With r2SCAN+rVV10, we obtain for Ca₄Pd₃Bi₈ (P4̄m2) a Fermi-level density of states g(E_F) in the presence of SOC of 0.50 per eV per atom.